Calculated properties

## InSn (space group P4/mmm), (110) surface, 11.7 Å film
PBEsol results
work function: 4.07 eV

## MgSiTe3 (space group R3m), 2D sheet, 3 layers
rVV10 results
remark: doubtful
work function: 4.97 eV